Computed values

bare W(110), surface W atom (bonded to 10 W, and to C of the adsorbate; level with the adsorbate-free surface's top heavy atom; one of 2 alike) beside the adsorbed product of the step Ru(dmbd)(CO)3 → Ru(dmbd)(CO)2* + CO* (dmbd = 2,3-dimethylbutadiene), coverage 0.88 per nm² by PBEsol ΔSCF on r2SCAN+rVV10 geometries (remark: its lab check passed, but had no case like this; the product may have lower forms) → core-level W 4f7/2 binding energy (from the Fermi level, calibrated to one measured line) 30.99 eV, core-level W 4f7/2 binding-energy shift (relative to the substrate's own line) -0.40 eV